Within G0W0 from HSE06 with spin-orbit coupling, NaIn₄As₃ (space group No. 164) (start: HSE06) is found to have an energy margin of the topological classification (G0W0) of 0.22 eV, an E_inv (G0W0, negative for inverted bands) of -0.22 eV and a lasting inversion energy E_inv at the G_0W_0 level of -0.22 eV.
Within G0W0 from HSE06 with spin-orbit coupling, BiInTe₂ (space group No. 166) (start: HSE06) is found to have an energy margin of the topological classification (G0W0) of 0.37 eV, an E_inv (G0W0, negative for inverted bands) of 0.37 eV and a lasting inversion energy E_inv at the G_0W_0 level of 0.37 eV.